Simulation summary

* Pd substituted for one Si atom 5.1 Å below the Si-terminated C49-TiSi2(021) surface, axes a < c < b: rev-vdW-DF2 (remark: this method missed its lab check on pure metals; the real surface would probably be partly covered by its own adatoms) Pd_Si defect formation energy with chemical potentials from solid Pd and solid Si 0.07 eV
* Ag substituting for one N atom 4.3 Å below the (100) surface of TiN: BEEF-vdW on rescaled rev-vdW-DF2 geometries (remark: the same calculation in rev-vdW-DF2 missed its lab check on pure metals) E_subst(Ag_N) relative to Ag(s) and NH3(g) − 3/2 H2 7.95 eV
* substitutional Nb at the Ta site 3.3 Å below the Si-terminated TaSi2(10-12) surface: rev-vdW-DF2 (remark: this method missed its lab check on pure metals) Nb_Ta defect formation energy with chemical potentials from solid Nb and solid Ta -0.22 eV, energy of the impurity at this site relative to the same kind of site 4.2 Å deep (negative means more stable here) 0.01 eV
* F substituting for one Ni atom 3.4 Å beneath the (100) surface of ferromagnetic Ni: r2SCAN+rVV10 on rescaled rev-vdW-DF2 geometries (remark: the same calculation in rev-vdW-DF2 missed its lab check on pure metals) E_sub (F from HF(g) − ½ H2(g), Ni to FM bulk Ni) 2.88 eV, energy of the impurity at this site relative to the same kind of site 5.2 Å deep (negative means more stable here) -0.08 eV
* Rh in place of one Ru atom 0.8 Å below the stepped Ru(10-15) surface: BEEF-vdW on rescaled rev-vdW-DF2 geometries (remark: the same calculation in rev-vdW-DF2 missed its lab check on pure metals) Rh_Ru defect formation energy with chemical potentials from solid Rh and solid Ru -0.23 eV, energy of the impurity at this site relative to the same kind of site 3.9 Å deep (negative means more stable here) -0.23 eV